Task: estimate the r2SCAN on r2SCAN+rVV10 geometries result for a C atom (in C8H13Pt; bonded to 3 H and Pt; C-Pt 2.06 Å) of reacted Pt(MeCp)Me3 (split into C8H13Pt (on Si) and CH3 (on Si)) on clean NiSi(010) slab (Miller indices referred to the Pnma cell with b shortest) (coverage 0.89 per nm²) (remark: the thin slab distorts; the surface is metastable, as it has a lower form; other products may be lower).
Answer: net Bader charge of the carbon atom in the ground state -0.17 e, atoms-in-molecules (AIM) charge on C with the core vacancy present and its charge counted -1.07 e and gain in QTAIM electron population of the adsorbate due to the core hole (exaggerates the charge transfer) 0.50

Q: What does r2SCAN + T-matrix and Boltzmann transport give for a substitutional Zn impurity at the In site (Zn_In) in zinc-blende InAs (F-43m, #216) (charge -1, no free-carrier scattering, 1e20 defects/cm³) (remark: this method missed its lab check on dopants that give free carriers; the change in the bonds probably reaches beyond the atoms calculated; the host's gap nearly or wholly closes in this functional)?
A: The mean phonon-defect scattering rate τ⁻¹ at 0.5 THz from the mass perturbation V_M alone is 0.012 ns⁻¹, the mean phonon-defect scattering rate τ⁻¹ at 1 THz from the mass perturbation V_M alone is 0.28 ns⁻¹, the mean phonon-defect scattering rate τ⁻¹ at 1.5 THz from the mass perturbation V_M alone is 4.2 ns⁻¹ and the mean phonon-defect scattering rate τ⁻¹ at 2 THz from the mass perturbation V_M alone is 14 ns⁻¹.

Task: estimate the HSE result for a substitutional Cl impurity at the C site (Cl_C) in 4H-SiC (on the hexagonal site of C, net spin 1 μB at charge +2 and 0 μB at charge +1) (remark: the spin is unsure; other motions may carry the capture; such barriers missed their lab check, and real ones can be far lower).
Answer: Marcus activation energy for electron capture by the defect in charge state +2 0.21 eV

Q: What does transition-state theory on ωB97M-V//r2SCAN+rVV10 give for tetrakis(dimethylamido)hafnium adsorbed on a full inhibitor layer of butylamine (bound by BuNH2 + OH* → C4H10N* + H2O; 4.2 per nm²), less one molecule per cell, on non-crystalline HfO2 with 6.7 surface OH groups per square nanometer (1.19 nm² cell) (remark: not checked against measurements; one patch of a glass that a learned potential made; the adsorbed precursor has a lower state, perhaps behind a barrier; with estimated vibrations)?
A: The molecular desorption activation energy from the local Arrhenius slope at 250 °C is 0.85 eV, the log10 of the rate coefficient for molecular desorption in s⁻¹ at 150 °C is 8.9, the log10 of the rate coefficient for molecular desorption in s⁻¹ at 250 °C is 10.9 and the log10 of the rate coefficient for molecular desorption in s⁻¹ at 350 °C is 12.2.

Task: estimate the r2SCAN+rVV10 result for the (11-20) 180° domain boundary of R3c LiTaO3 (the Y wall, at -2% biaxial strain across the polar axis).
Answer: mean Li bond length in the bulk-like region of a domain 2.100 angstrom, mean Ta bond length in the bulk-like region of a domain 1.984 angstrom, mean Li bond length at the domain wall 2.112 angstrom, mean Ta bond length at the domain wall 1.978 angstrom, d_mean(Li) at the domain-wall-motion transition state 2.078 angstrom and d_mean(Ta) at the domain-wall-motion transition state 1.977 angstrom

Task: estimate the RPBE-D3//r2SCAN+rVV10 result for AlMe3 adsorbed on bare α-MoO3(010) (coverage 0.77 per nm², intact) (remark: not checked against measurements; the gap nearly closes, so it's sensitive to the cell and method; counts from the monomer, though the vapour can be largely dimers; at best metastable, as a reacted form is lower in r2SCAN+rVV10).
Answer: E_ads (negative for stable adsorption) -0.71 eV

Q: What does r2SCAN+rVV10//rev-vdW-DF2 give for Mo(PF3)2 adsorbed on the Mo/N-terminated (001) surface of β-Mo2N (remark: the same calculation in rev-vdW-DF2 missed its lab check; some starts fell apart, so it may be short-lived)?
A: The formation energy relative to Mo(s), HF(g), PH3(g) and H2(g) is -5.13 eV.

Q: What does a collision-limit estimate on ωB97M-V//PBE0-D3(BJ) give for the gas-phase reaction ZrCpH3 → ZrCpH2 + H (remark: not checked against measurements)?
A: The log10(k∞,max/s⁻¹) at 200 °C is -17.5, the log10(k∞,max/s⁻¹) at 300 °C is -11.6 and the log10(k∞,max/s⁻¹) at 400 °C is -7.4.

Q: What does r²SCAN give for an O atom (bonded to 1 In, 1 Ga and 1 Zn; 2.65 Å from the defect) at an O vacancy (charge 0; the missing O was bonded to 1 In, 1 Ga and 1 Zn; nearest metals In at 1.6 Å, Ga at 1.7 Å, Zn at 1.8 Å, In at 3.7 Å and Zn at 4.0 Å) in low-density amorphous InGaZnO4 (4.75 g/cm³) (remark: such values missed their lab check; a learned potential made the glass)?
A: The ¹⁷O quadrupolar coupling constant C_Q is 5.45 MHz and the quadrupolar asymmetry parameter η_Q is 0.16.

Q: What does ωB97M-V/C-PCM//B3LYP-D4 give for the aqueous cleavage of the Si-O bond of SiH(SiH3)2-OH (a cluster model of silicon) by HF with H3O⁺ (3 further explicit waters, etchant at 1 mol/L, its parts already together, associative path) (remark: this method missed its lab check; no saddle was found, so a constrained structure stands in for it)?
A: The Gibbs energy at 25 °C of the second transition state, where the silicon–oxygen bond breaks, referenced to infinitely separated reactants is 36.2 kJ/mol.

Task: estimate the ωB97M-V/C-PCM//B3LYP-D4 result for the cleavage of the Si–Sn bond by aqueous HF2⁻ in the SiF3-SnH3 cluster model of SiGeSn (3 further explicit waters, etchant at 1 mol/L, associative path) (remark: this method missed its lab check; the change with temperature is unreliable; rough, as its top isn't a saddle).
Answer: log10 k (Eyring, per bond, k in s⁻¹, 80 °C, 1 M etchant) 7.1

Task: estimate the harmonic transition-state theory on RPBE//rev-vdW-DF2 result for the surface reaction Al(CH3)3* + ScI3* ⟶ Al(CH3)3I* + ScI2* on the Al/Sc-terminated Al3Sc(111) slab (remark: the saddle is only one stage's, and another may be higher; DFT didn't follow the whole path).
Answer: log10 k_fwd (s⁻¹ per site, unit coverages) at 200 °C 5.0, log10 k_fwd (s⁻¹ per site, unit coverages) at 300 °C 6.6 and log10 k_fwd (s⁻¹ per site, unit coverages) at 400 °C 7.5

Task: estimate the PBEsol on r2SCAN+rVV10 geometries result for a (110) superlattice of rutile TiO2 and SiO2 (3 and 1 cation planes in turn, stress-free, space group Pmma, the ideal rutile cell's axes a ≤ b) (remark: not checked against measurements; functionals give different space groups).
Answer: mean Ti Born charge Z* parallel to a 5.67 e, mean Born charge of titanium in the b direction 5.67 e, mean Born effective charge Z*_cc of Ti 7.66 e, mean Si Born charge Z* parallel to a 4.87 e, mean Born charge of silicon in the b direction 4.87 e and mean Born effective charge Z*_cc of Si 4.28 e

Q: What does LAK on r2SCAN geometries give for an O atom (bonded to 3 In and 1 Ga at 1.93 to 2.57 Å) in a-In-Ga-O (cation ratio In:Ga = 1:1) (defect-free, quenched sample 2) (remark: such values missed their lab check; a learned potential made the glass)?
A: The ¹⁷O quadrupolar coupling constant C_Q is -2.60 MHz.

Task: estimate the harmonic transition-state theory on RPBE//rev-vdW-DF2 result for CH2CC(ads) → CHCC(ads) + H(ads) on CoAl(110) with mixed Al/Co termination.
Answer: decadic logarithm of the forward rate coefficient in s⁻¹ at 200 °C 1.5, decadic logarithm of the forward rate coefficient in s⁻¹ at 300 °C 3.3, decadic logarithm of the forward rate coefficient in s⁻¹ at 400 °C 4.6 and log10 of the reverse rate constant in s⁻¹ at 300 °C, per site at unit coverages 6.2

Q: What does r2SCAN+rVV10 give for Mg-doped polar orthorhombic Hf0.5Zr0.5O2 (Pca2₁) with Mg on 3.12% of cation sites and charge-compensating vacancies on 1.56% of O sites ((111) film at +1% biaxial strain, one quasi-random Zr16Hf15MgO63 cell, uniform polarization reversal through the tetragonal structure) (remark: not checked against measurements; the tetragonal structure is distorted)?
A: The ferroelectric switching barrier is 42.1 meV per formula unit, the total energy change on polarization reversal with the dopant configuration frozen is 8.5 meV per formula unit, the P_s = ΔP/2 along the c axis is 47.2 μC cm⁻² and the spontaneous polarization P_s perpendicular to the film plane is 27.2 μC cm⁻².

Task: estimate the r²SCAN result for sigma-5 (310)[001] symmetric tilt grain boundary in fcc Cu with Te impurity (substituting for Cu 1.1 Å from the boundary plane, one solute atom per 0.81 nm²) (remark: this method missed its lab check).
Answer: segregation energy relative to a substitutional site in bulk Cu (negative = favorable segregation) -0.90 eV

Q: What does r2SCAN+rVV10//rev-vdW-DF2 give for the reaction CH2NH2* → CH2* + NH2* on Si-terminated MnP-type RhSi(011) (axes b < a < c) (remark: the same calculation in rev-vdW-DF2 missed its lab check)?
A: The E_a from the adsorbed reactant is 0.90 eV.

Task: estimate the DD-PBE0 result for F_O in amorphous In-Ga-Zn-O (In:Ga:Zn = 4:2:3) (remark: a learned potential made the glass; not checked against measurements; some of its traps are shallow in r2SCAN, and may ionise in a larger cell).
Answer: spread (1σ) of the +1/-1 defect transition level over sites 0.20 eV

Q: What does B3LYP-D4/C-PCM give for the aqueous cleavage of the Ge-O bond of Ge(OH)3-OSiH3 (a cluster model of SiGe's oxide) by water (3 further explicit waters, in pure water, associative path) (remark: this method missed its lab check)?
A: The rise in G at 25 °C evaluated between the same two points as the ωB97M-V barrier is 48.0 kJ/mol.

Task: estimate the rev-vdW-DF2//r2SCAN+rVV10 result for Ti(NMe2)4 adsorbed on hydroxylated bixbyite Y2O3(111), with 3.1 bridging OH per nm² (coverage 0.52 per nm², intact) (remark: not checked against measurements).
Answer: E_ads (negative for stable adsorption) -1.34 eV

Task: estimate the optB88-vdW//rev-vdW-DF2 result for NH-precovered Mo(110) (7.1 NH per nm²) with adsorbed MoCl4 (1.12 nm² cell) (remark: the same calculation in rev-vdW-DF2 missed its lab check on clean surfaces; the layer rearranges into a higher form than its reference, and a lower one may exist; it may split as it lands; an adsorbed state may be short-lived; the layer has a lower arrangement that the search missed; the search may have missed a lower arrangement of the layer).
Answer: change in adsorption energy relative to the clean surface (positive = weaker binding) 0.84 eV

Q: What does LAK on r2SCAN geometries give for an O atom (bonded to 4 In at 2.10 to 2.38 Å) in amorphous-phase In2O3 (defect-free, quenched sample 3) (remark: such values missed their lab check; a learned potential made the glass; the sign means little, as η is near 1)?
A: The ¹⁷O quadrupolar coupling constant C_Q is 2.25 MHz.

Q: What does r²SCAN give for a substitutional W impurity at the Al site (W_Al) in w-AlN (in its lowest form at each charge) (remark: not checked against measurements)?
A: The (2+/+) level relative to the valence band maximum is 1.76 eV, the shift per unit pressure of the (+2/+1) defect level measured from the valence band edge, E_T − E_V is -2 meV/GPa and the pressure coefficient of the (+2/+1) transition level relative to the conduction band, as depth below the CBM is 44 meV/GPa.